Computed values

With PBEsol, we obtain for a sheet of TaMoS4 (+3% biaxial strain in its plane) a density of states within about 0.2 eV of the Fermi level of 0.394 states/eV per atom, an energy relative to the unstrained cell of 25.92 meV/atom and a mean in-plane stress, positive in tension of 4.403 N/m.
With SCAN, we obtain for Mn$_{2}$ReCSn [#123] (+1% biaxial strain in the (001) plane) a density of states within about 0.2 eV of the Fermi level of 0.594 states/eV per atom, a spin polarisation near the Fermi level of -67.46 % and a largest spin moment on one atom of 2.864 μB.
Calculations on Ti$_{5}$CN$_{4}$ [#71] (-2.4% uniaxial strain along [001], other dimensions held) with PBE yield a density of states within about 0.2 eV of the Fermi level of 0.375 states/eV per atom, an energy relative to the unstrained cell of 9.806 meV/atom and a uniaxial stress, positive in tension of -13.47 GPa.
Calculations on GaAl$_{2}$ [#164] (-2.4% biaxial strain in the (0001) plane) with PBEsol yield a density of states within about 0.2 eV of the Fermi level of 0.400 states/eV per atom and an energy relative to the unstrained cell of 9.568 meV/atom.